Computed values

Formula; Case; Functional; Remark; Polymorph energy of the bulk from which the slab was cut, measured from the monoclinic (P21/c) bulk [meV per cation]
freestanding (111)-oriented Hf₀.₅Zr₀.₅O₂ thin film 8 cation layers thick, cut from the ferroelectric orthorhombic Pca2_1 phase; polar axis: c, ordering: alternate Hf and Zr planes, adsorbate loading per face: 4 H₂O per 45 Å²; one-shot HSE06 on r2SCAN+rVV10 orbitals and geometries; not checked against measurements; 66.1
freestanding (001)-oriented ZrO₂ thin film 6 cation layers thick, cut from the ferroelectric orthorhombic Pca2_1 phase; polar axis c, with 2 × (OH⁻ added on the positive face and H⁺ added on the negative face) per 27 Å² cell, faces named by its polarization as cut; r2SCAN+rVV10; not checked against measurements; 34.8
a free-standing (010) film of 4 cation layers cut from polar orthorhombic (Pca21) HfO2; polar axis c, with 2 × (O replaced by 2 F) on each face per 26 Å² cell; HSE06 on r2SCAN+rVV10 geometries; not checked against measurements; 72.4